Computed values

At the DFT-r2SCAN level, the (10-10) facet of Zr5Ge3 (No. 193) shows a surface energy σ of 2.04 J m⁻².
At the DFT-r2SCAN level, the (107) facet of Au3Cu2 (No. 139) shows a surface energy σ of 1.07 J m⁻². In experiments on Cu0.4Au0.6 (alloy), the mean surface energy is 0.91 J/m² (1123 K).
At the DFT-r2SCAN level, the (100) facet of InCdAsS (No. 31) shows a surface energy σ of 0.50 J m⁻².
At the DFT-r2SCAN level, the (10-11) surface of Ba3Ga4O9 (R-3m) (remark: perhaps lowered by a distortion) shows a surface energy σ of 0.65 J m⁻².
At the DFT-r2SCAN level, the (001) facet of orthorhombic cerium(III) vanadium(III) oxide shows a surface energy σ of 1.40 J m⁻².
At the DFT-r2SCAN level, the (111) facet of Ga12NiPr2 (No. 125) (spin-unpolarized) shows a surface energy σ of 0.98 J m⁻².
According to DFT-r2SCAN, the (02-27) facet of Sc4Ba3O9 (No. 166) has a surface energy σ of 1.08 J m⁻².
At the DFT-r2SCAN level, the (24-1) facet of SrBa15O4F24 (No. 8) shows a surface energy σ of 0.38 J m⁻².